Calculated properties

r2SCAN meta-GGA predicts that Ca2Pd3CuSi4 (P-4m2, #115) has a unscreened plasma energy of free electrons of 5.48 eV, a least unscreened plasma energy over polarisations of 4.41 eV, a lowest plasmon of 15.09 eV, a plasmonic quality −ε1/ε2 at 633 nm of 1.0, a sunlight absorbed by an opaque piece of 31 % and a daylight through a 10 nm film of 40 %.